DFT results

Within DFT-PBEsol, NaRhTe2 (space group R3m, no. 160) is found to have a ΔEf of -0.55 eV/atom.
AlCrNiTi (space group F-43m, no. 216) was studied in PBEsol+DMFT, where its largest lasting magnetic moment of any d shell in the paramagnetic regime equals 2.334 μB and its maximum instantaneous local moment of a d shell equals 2.870 μB.